Calculated properties

formula & symmetry & theory & calculated band gap Eg [eV] \\
\hline
Nb2S5 & C2/m, #12 & PBEsol+DMFT & 0.0 \\
InGa6As5Sb2 & Imm2, #44 & HSE06 & 0.5 \\